formula	symmetry	case	theory	volume [Å³ per atom]
In2Ga2As3Sb	P3m1	+1.6% uniaxial strain along [1-100]	DFT (LDA)	26.5